Calculated properties

* CdZn4Se5 (R3m), Sb substituting for Se (site 3 of 5), 20% Sb: LDA computed E_gap (HOMO-LUMO) 0.000 eV
* Sb2Se2Te, Bi_Te defect in a sheet, 1/7 substitution: HSE06 (remark: doubtful: the k-points may have missed a band edge, or a crossing of bands) computed E_gap (HOMO-LUMO) 0.191 eV
* monoclinic Ge9Si (Cm), neutral V_Ge defect (site 7 of 9), supercell size: 30 atoms: GFN1-xTB (tight binding) computed E_gap (HOMO-LUMO) 0.000 eV
* rhombohedral GaBP2 (R3m), S_P defect (next to 3 B and 1 Ga), in-plane biaxial strain of +1.6%, (0001) orientation (pseudocubic {111}), 1-in-14 substitution: LDA (remark: doubtful: the moment doesn't fit the electron count, so bands are partly filled on this k-mesh) computed E_gap (HOMO-LUMO) 0.000 eV
* hexagonal CdCaGeP2 (P6_3mc), Al_Cd defect, 1/6 substitution: PBEsol computed E_gap (HOMO-LUMO) 0.000 eV
* InAlN2 (P3m1), neutral In vacancy, 36-atom cell: HSE06 computed E_gap (HOMO-LUMO) 0.746 eV, M_tot per cell 3 μB, maximum site-projected spin moment 0.541 μB
* AlBN2 (R3m), Si substituting for N (site 4 of 4), 1 in 16: PBEsol computed E_gap (HOMO-LUMO) 0.000 eV
* hexagonal MoWTe4 (P-6m2), Fe_Mo defect, 1/4 substitution: r2SCAN+rVV10 computed E_gap (HOMO-LUMO) 0.000 eV
* tetragonal HgCdSe2 (P-4m2): r2SCAN+rVV10 computed E_gap (HOMO-LUMO) 0.117 eV
* monoclinic Ge7Si3 (Cm), neutral V_Ge defect (site 1 of 7), supercell size: 30 atoms: r2SCAN computed E_gap (HOMO-LUMO) 0.000 eV
* monoclinic Ga5N2As3 (Cm): r2SCAN computed E_gap (HOMO-LUMO) 0.000 eV
* orthorhombic SiGe (Pmma), neutral V_Ge defect, supercell size: 32 atoms: rSCAN computed E_gap (HOMO-LUMO) 0.000 eV
* rhombohedral AlSc4N5 (R-3m): PBE computed E_gap (HOMO-LUMO) 0.168 eV
* trigonal AlIn2Sb3 (P3m1), neutral V_Sb defect (next to 1 Al and 3 In), supercell size: 24 atoms: PBEsol computed E_gap (HOMO-LUMO) 0.000 eV
* orthorhombic In2PSb (Pmm2): r2SCAN computed E_gap (HOMO-LUMO) 0.000 eV
* trigonal ZnCdMgS3 (P3m1), neutral Mg_Zn defect, supercell size: 24 atoms: PBEsol computed E_gap (HOMO-LUMO) 1.831 eV
* tetragonal Ca2AsH (P4/mmm): PBEsol computed E_gap (HOMO-LUMO) 0.000 eV
* hexagonal BiAgBa (P6_3/mmc), neutral V_Ba defect, supercell size: 24 atoms: PBE computed E_gap (HOMO-LUMO) 0.000 eV
* C3Si2 (R3m): PBEsol computed E_gap (HOMO-LUMO) 0.199 eV, computed largest E_g near the Fermi energy 0.200 eV
* monoclinic Ga2In3P4As (Cm): PW91 computed E_gap (HOMO-LUMO) 0.016 eV
* monoclinic In3Sb2As (P2_1), neutral Sb_As defect, supercell size: 24 atoms: PBE+rVV10L computed E_gap (HOMO-LUMO) 0.000 eV
* trigonal GaInNAs (P3m1), neutral Cu_i defect, supercell size: 32 atoms: PBEsol computed E_gap (HOMO-LUMO) 0.000 eV
* delafossite AgAlO2 (R-3m), Mg substituting for Al, 1 in 7: B3LYP computed E_gap (HOMO-LUMO) 0.000 eV
* trigonal InGaAs2 (P3m1), Cd_In defect (site 1 of 2), 1/8 substitution: PBE+D3 computed E_gap (HOMO-LUMO) 0.000 eV